When the band of the bend of OH bonded to Si (5 modes per cell) at the reacting site before the step O-H* + SiMe3(NMe2) → O-SiMe3* + HNMe2 on OH-terminated Si(111) (one OH per surface Si atom) (1.2 nm² surface cell) is calculated with r²SCAN+rVV10 (remark: an idealized termination), the intensity-weighted harmonic frequency ΣI_iω_i/ΣI_i is 931 cm^-1 and the harmonic frequency with H replaced by D is 687 cm^-1.

We ran r²SCAN+rVV10 on the band of the Ge-H stretch of GeH bonded to three Ge (2 modes per cell) beside the reacting site before the step B2H6(g) → BH3* + BH3(g) (at two bonded surface atoms (bare Ge and bare Ge)) on Ge(110) surface with all other sites capped by H (1.4 nm² surface cell) and found that its intensity-weighted harmonic frequency ΣI_iω_i/ΣI_i is 2034 cm^-1, its ν_anh (Morse estimate) is 1953 cm^-1 and its harmonic frequency with H replaced by D is 1448 cm^-1.

We ran r2SCAN meta-GGA on the silicon–vacancy complex (Si_La–V_La) in hexagonal lanthanum oxide [#164] (charge -2, C1 but nearly Cs symmetry, local vibrational mode: the 5th highest of 5, mostly of atoms other than the defect's Si) (remark: its lab check passed, but had no case like this; may lie within the host's longitudinal optical band) and found that its harmonic vibrational frequency is 557 cm^-1.

When the band of the C-H stretch of CH3 bonded to N (mixed with the antisymmetric C-H stretch of CH3 bonded to N; the higher in wavenumber of 2 such; one mode per cell) at the reacting site after the step La-O-H* + Hf(NMe2)4 → La-O-Hf(NMe2)3* + HNMe2 (earlier: LaCp3 binds at O-H and loses Cp as CpH, then H2O replaces the grafted group's Cp with OH, releasing CpH (twice)) on α-cristobalite SiO2(101) with 4.9 single silanols per nm² (1.6 nm² cell) is calculated with r²SCAN+rVV10 (remark: such values missed their lab check in r2SCAN+rVV10; other bonds also changed, which the equation doesn't show; the product may have lower forms), the harmonic frequency is 2960 cm^-1, the ν_anh (Morse estimate) is 2821 cm^-1 and the harmonic frequency with H replaced by D is 2180 cm^-1.

When the band of the free N-H stretch of hydrogen-bonded NH2 bonded to Hf and Si (one mode per cell) at the reacting site before the step N-HfCl2(NH2)* + NH3 → N-HfCl(NH2)2* + HCl (earlier: HfCl4 binds at N-H and loses Cl as HCl, then NH3 replaces the grafted group's Cl with NH2, releasing HCl) on (0001) surface of β-Si₃N₄ bearing 6.0 NH₂ and 6.0 NH per square nanometer (1.5 nm² surface cell) is calculated with GGA-PBEsol (remark: such values missed their lab check in r2SCAN+rVV10), the harmonic frequency is 3347 cm^-1.

We ran r²SCAN+rVV10 on the band of the Ga-O stretch of O bonded to Ga and Si (one mode per cell) at the reacting site before the step O-H* + O-SiH2(NHtBu)* → (O)2SiH2* + tBuNH2 (earlier: SiH2(NHtBu)2 binds at O-H and loses NHtBu as tBuNH2) on amorphous InGaZnO₄ with 6.9 OH/nm² (1.2 nm² surface cell) (remark: such values missed their lab check in r2SCAN+rVV10; one small patch, and a learned potential made the glass) and found that its harmonic frequency is 534 cm^-1.

We ran r²SCAN+rVV10 on the band of the antisymmetric Ru-C stretch of CH bonded to two C and Ru (mixed with the skeletal bend at CH bonded to two C and Ru; 2 modes per cell) at the reacting site after the step RuCp2 → C10H9Ru* + H* (RuCp2 dissociates at a C-H bond of a ring) on bare Ru(0001) (1.0 nm² cell) (remark: such values missed their lab check in r2SCAN+rVV10; the product may have lower forms) and found that its intensity-weighted harmonic frequency ΣI_iω_i/ΣI_i is 408 cm^-1 and its harmonic frequency with H replaced by D is 383 cm^-1.

When the phosphorus–vacancy complex (P_In–V_In) in zinc-blende indium phosphide [#216] (charge -1, Cs symmetry, local vibrational mode: the highest of 10 found about its light atoms, mainly a stretch of P-P) is calculated with r2SCAN meta-GGA (remark: further local modes may be missing), the harmonic vibrational frequency is 409 cm^-1 and the harmonic wavenumber for a supercell of 64 lattice sites with single-k-point sampling is 416 cm^-1.